{"compound": "C in place of one Nb atom 2.2 Å below the Nb(110) surface", "system": "C relaxes off the site", "method": "BEEF-vdW on rescaled rev-vdW-DF2 geometries", "remark": "the same calculation in rev-vdW-DF2 missed its lab check on pure metals; metastable, as a structure with a displaced host atom lies over 1 eV lower", "substitution energy (C taken from gaseous CH4 minus 2 H2, Nb returned to solid Nb) [eV]": 3.16, "segregation energy (from the like site 4.6 Å deep, negative if this site is favored) [eV]": 0.03}
{"compound": "substitutional F at a top-layer Si site of the Si/Ti-terminated TiSi(210) surface", "system": "axes b < c < a, F relaxes off the site", "method": "BEEF-vdW on rescaled rev-vdW-DF2 geometries", "remark": "the same calculation in rev-vdW-DF2 missed its lab check on pure metals", "substitution energy (F taken from gaseous HF minus ½ H2, Si returned to solid Si) [eV]": -0.24, "segregation energy (from the like site 5.0 Å deep, negative if this site is favored) [eV]": -1.80}
{"compound": "O substituting for one Mo atom at a depth of 5.0 Å in Si-terminated tetragonal MoSi₂(112)", "system": "O relaxes off the site", "method": "r2SCAN+rVV10 on rescaled rev-vdW-DF2 geometries", "remark": "the same calculation in rev-vdW-DF2 missed its lab check on pure metals", "substitution energy (O taken from gaseous H2O minus H2, Mo returned to solid Mo) [eV]": 4.04}
{"compound": "Pt in place of one Mo atom 3.0 Å below the Mo(100) surface", "method": "BEEF-vdW on rescaled rev-vdW-DF2 geometries", "remark": "the same calculation in rev-vdW-DF2 missed its lab check on pure metals", "substitution energy (Pt taken from solid Pt, Mo returned to solid Mo) [eV]": 0.45, "segregation energy (from the like site 4.6 Å deep, negative if this site is favored) [eV]": 0.22}
{"compound": "single As-for-Co substitution 0.1 Å under the mixed Co–Si termination of CoSi(100)", "method": "r2SCAN+rVV10 on rescaled rev-vdW-DF2 geometries", "remark": "the same calculation in rev-vdW-DF2 missed its lab check on pure metals; the slab may have a lower magnetic state; the clean slab may be magnetic; metastable, as the impurity lies lower away from the site", "substitution energy (As taken from gaseous AsH3 minus 3/2 H2, Co returned to ferromagnetic solid Co) [eV]": -0.38}
{"compound": "Hf on Ta's site in amorphous Ru50Ta50", "system": "mean over sites", "method": "RPBE on r2SCAN geometries", "remark": "not checked against measurements; a learned potential made the glass; only 2 sites gave a value", "substitution energy (against bulk Hf and bulk Ta) [eV]": -0.28}
{"compound": "S_Si defect in the topmost plane of the Si-terminated (111) surface of CoSi₂", "method": "BEEF-vdW on rescaled rev-vdW-DF2 geometries", "remark": "the same calculation in rev-vdW-DF2 missed its lab check on pure metals; the thin clean slab is slightly more stable with its upper planes slid", "substitution energy (S taken from gaseous H2S minus H2, Si returned to solid Si) [eV]": -0.73, "segregation energy (from the like site 6.1 Å deep, negative if this site is favored) [eV]": -1.81}
{"compound": "Si in place of one N atom 0.8 Å below the N-terminated ε-TaN(10-11) surface", "system": "Si relaxes off the site", "method": "BEEF-vdW on rescaled rev-vdW-DF2 geometries", "remark": "the same calculation in rev-vdW-DF2 missed its lab check on pure metals", "substitution energy (Si taken from solid Si, N returned to gaseous NH3 minus 3/2 H2) [eV]": 1.40, "segregation energy (from the like site 4.8 Å deep, negative if this site is favored) [eV]": -3.91}
{"compound": "Ni in place of one Al atom in the top plane of the Al-terminated Al3Ti(110) surface", "method": "RPBE on rescaled rev-vdW-DF2 geometries", "remark": "the same calculation in rev-vdW-DF2 missed its lab check on pure metals", "substitution energy (Ni taken from ferromagnetic solid Ni, Al returned to solid Al) [eV]": 0.45, "segregation energy (from the like site 5.4 Å deep, negative if this site is favored) [eV]": 0.05}
{"compound": "Rh-for-Ni substitution in amorphous Ni₅₀Zr₅₀", "system": "mean over sites", "method": "r²SCAN", "remark": "not checked against measurements; a learned potential made the glass; only 2 sites gave a value", "substitution energy (against bulk Rh and bulk Ni) [eV]": -0.81}
{"compound": "Si-terminated NbSi₂(101̄2) slab with Al substituted at one Si site 1.9 Å below the surface", "method": "RPBE on rescaled rev-vdW-DF2 geometries", "remark": "the same calculation in rev-vdW-DF2 missed its lab check on pure metals", "substitution energy (Al taken from solid Al, Si returned to solid Si) [eV]": 0.57, "segregation energy (from the like site 4.1 Å deep, negative if this site is favored) [eV]": 0.22}
{"compound": "Zn in place of one Si atom 0.4 Å below the Sc-terminated ScSi(010) surface", "system": "axes c < a < b", "method": "r2SCAN+rVV10 on rescaled rev-vdW-DF2 geometries", "remark": "the same calculation in rev-vdW-DF2 missed its lab check on pure metals", "substitution energy (Zn taken from solid Zn, Si returned to solid Si) [eV]": 0.73}
{"compound": "W in place of one Ir atom in the top plane of the stepped Ir(211) surface", "method": "r2SCAN+rVV10 on rescaled rev-vdW-DF2 geometries", "remark": "the same calculation in rev-vdW-DF2 missed its lab check on pure metals", "substitution energy (W taken from solid W, Ir returned to solid Ir) [eV]": -0.31, "segregation energy (from the like site 4.6 Å deep, negative if this site is favored) [eV]": 0.77}
{"compound": "single substitutional Ni impurity in the surface plane of W(100)", "method": "r2SCAN+rVV10 on rescaled rev-vdW-DF2 geometries", "remark": "the same calculation in rev-vdW-DF2 missed its lab check on pure metals", "substitution energy (Ni taken from ferromagnetic solid Ni, W returned to solid W) [eV]": -0.48, "segregation energy (from the like site 4.6 Å deep, negative if this site is favored) [eV]": -1.82}
{"compound": "F in place of one Mo atom 4.1 Å below the Si-terminated Mo3Si(110) surface", "method": "rev-vdW-DF2", "remark": "this method missed its lab check on pure metals", "substitution energy (F taken from gaseous HF minus ½ H2, Mo returned to solid Mo) [eV]": 3.23}
{"compound": "Ru-for-Ta substitution in amorphous Ir₄₅Ta₅₅", "system": "mean over sites", "method": "RPBE on r2SCAN geometries", "remark": "not checked against measurements; a learned potential made the glass; only 2 sites gave a value", "substitution energy (against bulk Ru and bulk Ta) [eV]": -0.19}
{"compound": "Cl in place of one Al atom 4.2 Å below the Al/Ru-terminated RuAl(110) surface", "method": "BEEF-vdW on rescaled rev-vdW-DF2 geometries", "remark": "the same calculation in rev-vdW-DF2 missed its lab check on pure metals", "substitution energy (Cl taken from gaseous HCl minus ½ H2, Al returned to solid Al) [eV]": 5.15}
{"compound": "Hf in place of one Ti atom 1.0 Å below the Si-terminated C54-TiSi2(111) surface", "system": "axes a < b < c", "method": "r2SCAN+rVV10 on rescaled rev-vdW-DF2 geometries", "remark": "the same calculation in rev-vdW-DF2 missed its lab check on pure metals; the clean surface is partly reconstructed", "substitution energy (Hf taken from solid Hf, Ti returned to solid Ti) [eV]": 0.25, "segregation energy (from the like site 4.7 Å deep, negative if this site is favored) [eV]": -0.11}
{"compound": "Ru/Si-terminated RuSi(110) (CsCl structure) with one Si atom at a depth of 4.2 Å replaced by Ag", "method": "rev-vdW-DF2", "remark": "this method missed its lab check on pure metals", "substitution energy (Ag taken from solid Ag, Si returned to solid Si) [eV]": 2.85}
{"compound": "In in place of one Rh atom in the top plane of the stepped Rh(211) surface", "method": "RPBE on rescaled rev-vdW-DF2 geometries", "remark": "the same calculation in rev-vdW-DF2 missed its lab check on pure metals", "substitution energy (In taken from gaseous InH3 minus 3/2 H2, Rh returned to solid Rh) [eV]": -3.51, "segregation energy (from the like site 4.5 Å deep, negative if this site is favored) [eV]": -1.76}
{"compound": "W substituting for one Co atom at a depth of 4.1 Å in Al/Co-terminated CoAl(110)", "method": "rev-vdW-DF2", "remark": "this method missed its lab check on pure metals", "substitution energy (W taken from solid W, Co returned to ferromagnetic solid Co) [eV]": 3.04}
{"compound": "Zn substituting for one Al atom at a depth of 2.4 Å in Al(111)", "method": "r2SCAN+rVV10 on rescaled rev-vdW-DF2 geometries", "remark": "the same calculation in rev-vdW-DF2 missed its lab check on pure metals", "substitution energy (Zn taken from solid Zn, Al returned to solid Al) [eV]": 0.16, "segregation energy (from the like site 4.7 Å deep, negative if this site is favored) [eV]": -0.02}
{"compound": "C substituting for one Rh atom at a depth of 4.3 Å in Al/Rh-terminated RhAl(110)", "system": "C relaxes off the site", "method": "BEEF-vdW on rescaled rev-vdW-DF2 geometries", "remark": "the same calculation in rev-vdW-DF2 missed its lab check on pure metals", "substitution energy (C taken from gaseous CH4 minus 2 H2, Rh returned to solid Rh) [eV]": 6.67}
{"compound": "Hf occupying a single Si vacancy 0.6 Å below the δ-Ni₂Si(100) surface with Ni termination", "system": "axes b < a < c", "method": "rev-vdW-DF2", "remark": "this method missed its lab check on pure metals; the clean slab may be magnetic", "substitution energy (Hf taken from solid Hf, Si returned to solid Si) [eV]": 0.94}
{"compound": "Sn_Si defect in the topmost plane of the Si-terminated (111) surface of NiSi₂", "method": "RPBE on rescaled rev-vdW-DF2 geometries", "remark": "the same calculation in rev-vdW-DF2 missed its lab check on pure metals", "substitution energy (Sn taken from solid α-Sn, Si returned to solid Si) [eV]": -0.21, "segregation energy (from the like site 4.6 Å deep, negative if this site is favored) [eV]": -1.48}
{"compound": "substitutional N at the Al site 2.7 Å below the Al-terminated γ-TiAl(110) surface", "system": "indices of the four-atom cell, N relaxes off the site", "method": "RPBE on rescaled rev-vdW-DF2 geometries", "remark": "the same calculation in rev-vdW-DF2 missed its lab check on pure metals; metastable, as a structure with a displaced host atom lies lower", "substitution energy (N taken from gaseous NH3 minus 3/2 H2, Al returned to solid Al) [eV]": 1.06, "segregation energy (from the like site 5.5 Å deep, negative if this site is favored) [eV]": -0.13}
{"compound": "Al-terminated Al₃Ta(110) slab with Ti substituted at one Al site 4.0 Å below the surface", "method": "rev-vdW-DF2", "remark": "this method missed its lab check on pure metals", "substitution energy (Ti taken from solid Ti, Al returned to solid Al) [eV]": 0.26}
{"compound": "substitutional Sb at the Si site 1.4 Å below the Si-terminated (011) surface of MnP-type RhSi", "system": "axes b < a < c, Sb relaxes off the site", "method": "rev-vdW-DF2", "remark": "this method missed its lab check on pure metals", "substitution energy (Sb taken from gaseous SbH3 minus 3/2 H2, Si returned to solid Si) [eV]": -0.46, "segregation energy (from the like site 4.2 Å deep, negative if this site is favored) [eV]": -0.35}
{"compound": "P in place of one Ni atom 4.3 Å below the Al-terminated NiAl(100) surface", "method": "RPBE on rescaled rev-vdW-DF2 geometries", "remark": "the same calculation in rev-vdW-DF2 missed its lab check on pure metals; the clean slab may be magnetic", "substitution energy (P taken from gaseous PH3 minus 3/2 H2, Ni returned to ferromagnetic solid Ni) [eV]": 2.36}
{"compound": "Ta-for-Mo substitution in amorphous MoN", "system": "mean over sites", "method": "RPBE on r2SCAN geometries", "remark": "not checked against measurements; a learned potential made the glass", "substitution energy (against bulk Ta and bulk Mo) [eV]": -1.05}
{"compound": "single Mo-for-Al substitution 2.5 Å under the mixed Al–Sc termination of Al₃Sc(111)", "method": "rev-vdW-DF2", "remark": "this method missed its lab check on pure metals", "substitution energy (Mo taken from solid Mo, Al returned to solid Al) [eV]": 0.99, "segregation energy (from the like site 4.9 Å deep, negative if this site is favored) [eV]": -0.08}
{"compound": "Si-terminated IrSi(011) slab with Pt substituted at one Si site 1.5 Å below the surface", "system": "axes b < a < c", "method": "BEEF-vdW on rescaled rev-vdW-DF2 geometries", "remark": "the same calculation in rev-vdW-DF2 missed its lab check on pure metals", "substitution energy (Pt taken from solid Pt, Si returned to solid Si) [eV]": 2.50}